Calculated properties

With r²SCAN, we obtain for C1 Mo2 (space group P-3m1) a mean atomic volume of 12.5 A^3/atom.